Crystal	Space group	Theory	Remark	Hole mass (harmonic mean over directions) [m_e]
lutetium indium selenide LuInSe2	Amm2	MVS	doubtful	0.095